Calculated properties

| formula | space group | functional | net spin moment [μB/atom] | lab value |
|---|---|---|---|---|
| ZnGd | Pm-3m | DFT-LDA | 3.67 | saturation moment per atom = 3.75 μB (printed per Gd atom) |